First-principles data

Calculations on the initial uptake of tricarbonyl(2,3-dimethylbutadiene)ruthenium after the inhibitor butanethiol (100 Pa; a full layer wherever it stays) on bare Cu(111) versus methylated amorphous SiO2 (a model of SiOCH), with 2.8 Si-CH3 and 1.4 OH per nm² (precursor at 10 Pa) with transition-state theory on rev-vdW-DF2//r²SCAN+rVV10 (no better than guessing on published processes) (remark: this method missed its lab check on sticking probabilities; first steps on ideal surfaces, not a film's selectivity; one patch of a glass that a learned potential made; the slab may have a lower form; this approach missed its lab check on selectivity; uptake on Cu(111) is rough; uptake on SiOCH may be too low) yield a base-10 logarithm of the uptake rate on Cu(111) relative to SiOCH at 150 °C of -46.4.